Q: What does r2SCAN meta-GGA give for an interstitial Au atom (Auᵢ) in YAl₃N₄ (space group Cm, #8) (remark: with the framework broken)?
A: The E_bind (single Au interstitial) is -3.72 eV.

Q: What does r2SCAN meta-GGA give for an interstitial Au atom (Auᵢ) in MgIn₂GeN₄ (space group I4̄2m, #121) (remark: may include the filling of a band)?
A: The E_bind (single Au interstitial) is -4.33 eV.

Q: What does r2SCAN meta-GGA give for an interstitial Au atom (Auᵢ) in SiO₂ (space group I4̄2d, #122)?
A: The E_bind (single Au interstitial) is -3.64 eV, the ΔV_rel(Au_i) is 27.8 Å^3 and the ΔM_tot of the cell on adding one Au atom is 1 μ_B.